Simulation summary

formula  space group  case  theory  remark  result
Ge3As2P  C2/m  -  r2SCAN+rVV10  doubtful: it includes the strain energy of another functional's geometry  formation energy per atom -0.04 eV per atom
AlB2P2As  Cmc2_1  neutral B-on-As antisite, relative to the pure elements, supercell of 72 atoms  r2SCAN  -  formation energy 2.17 eV
V5GaB2  I4/mcm  neutral missing vanadium atom (14-fold site), 32-atom simulation cell  HSE06  -  mean density of states in a window of roughly ±0.4 eV centred on EF 0.348 states/eV per atom
LaNiGeN  P4/nmm  -  PBEsol  -  mean density of states in a window of roughly ±0.4 eV centred on EF 0.451 states/eV per atom
CaPd2Au4  I4/mmm  -  HSE12s  -  mean density of states in a window of roughly ±0.2 eV centred on EF 0.248 states/eV per atom
ZnVO3  Cmcm  -  HSEsol  -  calculated E_gap 3.71 eV
CaHg2(11-20) surface  P6/mmm  9.8-Å-thick slab  HSE06  -  electron work function 3.81 eV
NaLiBe2Sb2  P4mm  -  HSE06  -  theoretical density 3.922 g/cm^3; avg. NN distance rNN 2.674 Å; average distance from Na to its 9 nearest neighbors 3.257 Å; average distance from Li to its 9 nearest neighbors 2.923 Å